Nb<sub>2</sub>Ta<sub>2</sub>CN(11-20) surface (P3m1), 7.8 Å thick by r²SCAN => work function 3.5 eV
Fe<sub>5</sub>Ge<sub>3</sub> (Im-3m) by WC => magnetization M 0.5 μ_B/atom; vs experimental value: Fe5Ge3 (B8_2, P63/mmc): saturation moment per atom 1 μB (0 K)
Ti<sub>2</sub>Hf<sub>2</sub>SSe<sub>7</sub> (P3m1), neutral S antisite on the Se site (S<sub>Se</sub>) (site 5 of 7), 36-atom host supercell, chemical potentials taken from the elemental phases by optB88-vdW (remark: doubtful: it includes the strain energy of another functional's geometry) => ΔE<sub>f</sub> -0.7 eV
GaIn<sub>7</sub>P<sub>3</sub>As<sub>5</sub> (P1), neutral P antisite on the As site (P<sub>As</sub>) (site 4 of 5), 32-atom host supercell, chemical potentials taken from the elemental phases by GGA-PBEsol => ΔE<sub>f</sub> 0.0 eV